DFT results

* ZrNbW2N4 in P-6m2: HISS density of states within about 0.4 eV of the Fermi energy 0.182 states/eV per atom
* BaMgAg in I4/mmm, neutral Mg vacancy, 30-atom cell: r2SCAN meta-GGA density of states within about 0.4 eV of the Fermi energy 0.710 states/eV per atom
* AgCuSnTe3 in P21/m, neutral Te-on-Sn antisite, 24-atom cell: r2SCAN meta-GGA density of states within about 0.4 eV of the Fermi energy 0.475 states/eV per atom
* Ti5Rh3 in P63/mcm, neutral Rh vacancy, 32-atom cell: r2SCAN meta-GGA density of states within about 0.4 eV of the Fermi energy 1.168 states/eV per atom